Ca<sub>4</sub>PBr<sub>5</sub> (C2/m, No. 12), substitutional Ge on the P site (Ge<sub>P</sub>), 1 in every 4 substituted / SevenNet-0 (machine-learned potential) / ΔE<sub>sub</sub>: 2.11 eV